Calculated properties

Task: estimate the DFT-HSE06 result for KLaCr₂O₆ (P4/mmm, #123).
Answer: magnetic moment 0.40 μB/atom